Simulation summary

r²SCAN with a full core hole run on amorphous In-Ga-Zn oxide (In:Ga:Zn = 2:3:1), O atom (of a hydroxyl; neighbours Zn at 1.97 Å (which has 4 O), In at 2.14 Å (5 O), In at 2.55 Å (6 O); H at 0.974 Å; 0.97 Å from the defect) at interstitial H (charge +1; as a hydroxyl; nearest metals Zn at 2.3 Å, Ga at 2.6 Å, In at 2.6 Å, In at 2.7 Å and Ga at 2.9 Å), 1 eV broadening, energy scale calibrated to ZnO's measured peak (remark: not checked against measurements; a learned potential made the glass) finished: X-ray absorption cross-section σ at O K-edge peak 1 of 4 = 1.16 Mb, O K-edge absorption cross section at the 2nd of 4 peaks = 1.17 Mb, absolute height of the 3rd of 4 oxygen K-edge absorption peaks = 0.51 Mb, absolute height of the 4th of 4 oxygen K-edge XAS peaks = 0.49 Mb
r²SCAN with half a core hole run on amorphous Ga2O3, O atom (neighbours Ga at 1.88 Å (which has 5 O), Ga at 1.89 Å (4 O), Ga at 1.95 Å (4 O); 2.91 Å from the defect) at an O vacancy (charge 0; the missing O was bonded to 3 Ga; nearest metals Ga at 2.1 Å, Ga at 2.1 Å, Ga at 2.3 Å, Ga at 3.0 Å and Ga at 3.2 Å), 1 eV smearing, energy calibration from the experimental ZnO peak position (remark: not checked against measurements; a learned potential made the glass) finished: X-ray absorption cross-section σ at O K-edge peak 1 of 2 = 1.58 Mb, O K-edge absorption cross section at the 2nd of 2 peaks = 0.51 Mb
LAK with a full core hole on r²SCAN geometries run on amorphous InGaO_x (In/Ga = 3/1), O atom (neighbours In at 2.14 Å (which has 5 O), In at 2.21 Å (5 O), In at 2.27 Å (5 O), In at 2.31 Å (6 O)), sample 6, generated by quenching, no defect introduced, smeared by 1 eV, energy axis anchored to the peak position measured for ZnO (remark: not checked against measurements; a learned potential made the glass) finished: X-ray absorption cross-section σ at O K-edge peak 1 of 2 = 1.16 Mb, O K-edge absorption cross section at the 2nd of 2 peaks = 0.70 Mb
LAK with a full core hole on r²SCAN geometries run on amorphous GaZnO_x (Ga/Zn = 1/2), O atom (neighbours Ga at 1.87 Å (which has 4 O), Zn at 1.93 Å (4 O), Zn at 2.00 Å (5 O), Zn at 2.01 Å (4 O)), sample 2, generated by quenching, no defect introduced, smeared by 1 eV, energy axis anchored to the peak position measured for ZnO (remark: not checked against measurements; a learned potential made the glass) finished: X-ray absorption cross-section σ at O K-edge peak 1 of 2 = 1.07 Mb, O K-edge absorption cross section at the 2nd of 2 peaks = 1.06 Mb
LAK with a full core hole on r²SCAN geometries run on amorphous GaZnO_x (Ga/Zn = 1/5), O atom (of a hydroxyl; neighbours Zn at 2.01 Å (which has 4 O), Zn at 2.01 Å (4 O), Zn at 2.04 Å (4 O); H at 0.977 Å; 0.98 Å from the defect) at interstitial H (charge +1; as a hydroxyl; nearest metals Zn at 2.4 Å, Zn at 2.5 Å, Zn at 2.6 Å, Zn at 2.6 Å and Ga at 2.8 Å), 1 eV smearing, energy calibration from the experimental ZnO peak position (remark: not checked against measurements; a learned potential made the glass) finished: X-ray absorption cross-section σ at O K-edge peak 1 of 2 = 1.09 Mb, O K-edge absorption cross section at the 2nd of 2 peaks = 1.60 Mb
r²SCAN with a full core hole run on amorphous In-Ga-Zn oxide (In:Ga:Zn = 2:1:1), O atom (neighbours Zn at 2.09 Å (which has 4 O), In at 2.11 Å (5 O), Zn at 2.27 Å (5 O), In at 2.28 Å (6 O)), defect-free, quenched sample 5, 1 eV broadening, energy scale calibrated to ZnO's measured peak (remark: not checked against measurements; a learned potential made the glass) finished: X-ray absorption cross-section σ at O K-edge peak 1 of 2 = 1.05 Mb, O K-edge absorption cross section at the 2nd of 2 peaks = 0.70 Mb
LAK with a full core hole on r²SCAN geometries run on non-crystalline In–Ga–Zn oxide with [In]:[Ga]:[Zn] = 10:1:1, O atom (neighbours Ga at 1.88 Å (which has 4 O), In at 2.10 Å (6 O), In at 2.25 Å (5 O), Zn at 2.44 Å (5 O); 3.33 Å from the defect) at an O vacancy (charge +2; the missing O was bonded to 3 In and 1 Ga; nearest metals Ga at 2.0 Å, In at 2.3 Å, In at 2.4 Å, In at 2.9 Å and In at 3.5 Å), 1 eV smearing, energy calibration from the experimental ZnO peak position (remark: not checked against measurements; a learned potential made the glass; includes a lasting rearrangement of the glass) finished: X-ray absorption cross-section σ at O K-edge peak 1 of 3 = 0.90 Mb, O K-edge absorption cross section at the 2nd of 3 peaks = 0.89 Mb, absolute height of the 3rd of 3 oxygen K-edge absorption peaks = 0.94 Mb
LAK with a full core hole on r²SCAN geometries run on amorphous GaZnO_x (Ga/Zn = 5/1), O atom (neighbours Ga at 1.87 Å (which has 5 O), Zn at 1.90 Å (3 O), Ga at 1.92 Å (6 O)), sample 4, generated by quenching, no defect introduced, smeared by 1 eV, energy axis anchored to the peak position measured for ZnO (remark: not checked against measurements; a learned potential made the glass) finished: X-ray absorption cross-section σ at O K-edge peak 1 of 3 = 1.07 Mb, O K-edge absorption cross section at the 2nd of 3 peaks = 0.67 Mb, absolute height of the 3rd of 3 oxygen K-edge absorption peaks = 0.78 Mb
r²SCAN with a full core hole run on amorphous InGaO_x (In/Ga = 2/1), O atom (neighbours Ga at 1.84 Å (which has 4 O), In at 2.19 Å (5 O), In at 2.44 Å (5 O), In at 2.44 Å (6 O); 2.33 Å from the defect) at an O vacancy (charge 0; the missing O was bonded to 2 In and 2 Ga; nearest metals Ga at 1.6 Å, In at 2.1 Å, Ga at 2.2 Å, In at 2.4 Å and Ga at 3.4 Å), 1 eV smearing, energy calibration from the experimental ZnO peak position (remark: not checked against measurements; a learned potential made the glass; the structure isn't a minimum in HSE06) finished: X-ray absorption cross-section σ at O K-edge peak 1 of 3 = 0.93 Mb, O K-edge absorption cross section at the 2nd of 3 peaks = 0.88 Mb, absolute height of the 3rd of 3 oxygen K-edge absorption peaks = 0.41 Mb
LAK with a full core hole on r²SCAN geometries run on non-crystalline In–Ga–Zn oxide with [In]:[Ga]:[Zn] = 2:1:3, O atom (neighbours Zn at 2.00 Å (which has 4 O), In at 2.09 Å (5 O), In at 2.10 Å (5 O), Zn at 2.14 Å (5 O)), sample 7, generated by quenching, no defect introduced, smeared by 1 eV, energy axis anchored to the peak position measured for ZnO (remark: not checked against measurements; a learned potential made the glass) finished: X-ray absorption cross-section σ at O K-edge peak 1 of 3 = 0.83 Mb, O K-edge absorption cross section at the 2nd of 3 peaks = 0.82 Mb, absolute height of the 3rd of 3 oxygen K-edge absorption peaks = 0.52 Mb
r²SCAN with half a core hole run on amorphous InZnO_x (In/Zn = 5/1), O atom (of a hydroxyl; neighbours In at 2.20 Å (which has 6 O), In at 2.23 Å (6 O), In at 2.29 Å (6 O); H at 0.995 Å; 1.0 Å from the defect) at interstitial H (charge +1; as a hydroxyl; nearest metals In at 2.6 Å, In at 2.7 Å, In at 2.7 Å, In at 2.8 Å and In at 3.0 Å), 1 eV smearing, energy calibration from the experimental ZnO peak position (remark: not checked against measurements; a learned potential made the glass) finished: X-ray absorption cross-section σ at O K-edge peak 1 of 2 = 0.82 Mb, O K-edge absorption cross section at the 2nd of 2 peaks = 1.74 Mb
LAK with a full core hole on r²SCAN geometries run on amorphous In-Ga-Zn oxide (In:Ga:Zn = 4:1:1), O atom (neighbours In at 2.09 Å (which has 6 O), In at 2.10 Å (5 O), In at 2.11 Å (6 O)), defect-free, quenched sample 5, 1 eV broadening, energy scale calibrated to ZnO's measured peak (remark: not checked against measurements; a learned potential made the glass) finished: X-ray absorption cross-section σ at O K-edge peak 1 of 2 = 1.08 Mb, O K-edge absorption cross section at the 2nd of 2 peaks = 0.74 Mb